Computed values

We ran PBEsol+SOC on ordered Ga₀.₇₅Al₀.₂₅P₀.₂₅As₀.₇₅ (P3m1) and found that its effective mass of electrons is 0.12 m0.
When Al₆Mn₂LuLa (Fm3̄m) is calculated with PBEsol, the ΔE_f is -0.22 eV atom⁻¹.
When LiRuBi2O6 (R3) is calculated with PBEsol+DMFT (remark: not the ground state), the max. long-lived d moment (PM state) is 2.286 μB and the largest instantaneous d-electron local moment is 2.609 μB.
We ran PBEsol on NiY₃ (Cmcm) and found that its electronic density of states near the Fermi level (within about 0.2 eV) is 1.427 states/eV per atom.
We ran HSE06 on Mn₇MgS₄Se₄ (P3m1) (at the lattice parameters of MgZn₇S₄Se₄) and found that its net magnetization is 2.19 μB/atom.
When calcium thioaluminate (CaAl₂S₄) (I422) (-0.8% [100] uniaxial strain) is calculated with PBEsol (remark: doubtful), the harmonic mean of the directional hole effective masses is 1.080 m0.
We ran HSE06+BSE on InCs₂Cl₅ (P4/mmm) (+1% strain along [100], no Poisson relaxation) and found that its exciton binding energy (lowest direct state) is 1.381 eV and its 589 nm refractive index with excitonic contributions included is 1.784.
We ran HSE06 on Mo4C3 (R-3m) and found that its ΔE_f is 0.05 eV atom⁻¹.